aluminum nitride, Hf_Al–Hf_Al pair, charge 0, spin 1, about Cs symmetry, nucleus: Al with 4 N at 1.88 to 1.89 Å, 3.27 Å from the atom with the most spin, mean of 2 alike | PBEsol on HSE06 geometries (remark: the ground state is unsure; the isotropic part lacks core polarization) | isotropic component of the aluminum-27 hyperfine interaction: 11.2 MHz | b(²⁷Al) = (A∥ − A_iso)/2: 0.73 MHz
corundum (alumina), Mo_Al center, charge +1, spin 1, about C1 symmetry, nucleus: Al with 6 O at 1.85 to 1.97 Å, 3.29 Å from the atom with the most spin | DD-PBE0 on HSE06 geometries (remark: the isotropic part lacks core polarization) | isotropic component of the aluminum-27 hyperfine interaction: 7.18 MHz | b(²⁷Al) = (A∥ − A_iso)/2: 0.86 MHz